We ran MACE-MPA-0+D3(BJ) (machine-learned potential) on monoclinic Hf2SSe7Sn2 (Cm, no. 8) and found that its E_form is -0.92 eV per atom.

Experimentally, HfC (Fm-3m) has a formation enthalpy of -230.1 kJ/mol, or -1.192 eV/atom (298 K). When rock-salt HfC (Fm-3m) is calculated with MACE-MPA-0 (machine-learned potential), the E_form is -1.03 eV per atom.

When trigonal Al2InN6Y3 (P3m1, no. 156) is calculated with GGA-PBE (remark: doubtful: it includes the strain energy of another functional's geometry), the E_form is -1.04 eV per atom.

We ran MACE-MPA-0 (machine-learned potential) on tetragonal HfO8TiZr2 (P-42m, no. 111) and found that its E_form is -3.46 eV per atom.

We ran PET-OMat-S+D3(BJ) (machine-learned potential) on Sr2AlIn3S8 (Pm) and found that its E_form is -1.26 eV per atom.

When orthorhombic Cs2I6LiSb (Amm2, no. 38) is calculated with GGA-PBEsol (remark: doubtful: it includes the strain energy of another functional's geometry), the E_form is -1.16 eV per atom.

We ran r²SCAN on LaY5Ta2O14 (C2/m) and found that its E_form is -3.76 eV per atom.

When Ga2O3 (C2/m) is measured, the formation enthalpy is -1089.1 kJ/mol, or -2.2576 eV/atom (β, monoclinic). We ran GGA-PBE on monoclinic Ga2O3 (remark: doubtful: it includes the strain energy of another functional's geometry) and found that its E_form is -1.80 eV per atom.